Q: What does RPBE//r2SCAN+rVV10 give for a neutral O atom on N's site in clean GaN (11-20) (1.14 nm² cell) (remark: r2SCAN+rVV10 missed its lab check; may include the trapping of the dopant's carrier)?
A: The segregation energy from the fifth atomic layer to the top atomic layer (negative if favourable) is -1.05 eV, the energy of segregation to atomic layer 3 from atomic layer 5 (negative values favor segregation) is -0.17 eV and the segregation energy from the fifth atomic layer to the fourth atomic layer (negative if favourable) is -0.02 eV.